DFT results

Compound, Symmetry, Case, Theory, Result
LaYV2O8, I-4, -2% biaxial strain in the (100) plane, DFT-PBEsol, strain energy per atom 5.941 meV per atom; average in-plane stress (tensile positive) -3.879 GPa
Au6Sb3Te2Se, "Cm, #8", -, PET-OMAD-S (machine-learned potential), bulk modulus 85 GPa
BaSrBi2S5, Cm, -, DFT-r2SCAN, "cell parameter a 14.46 Å; lattice parameter b 5.316 Å; unit-cell parameter c 8.480 Å; mass per unit volume 5.019 g/cm³; mean distance to the closest neighbouring atom 2.818 Å; ∠(a, c) of the conventional cell 125.4 °"
Ga2NAs, R3m, at 12 GPa, WC, density of electronic states g(E) within roughly 0.2 eV on either side of the Fermi level 0.130 states/eV per atom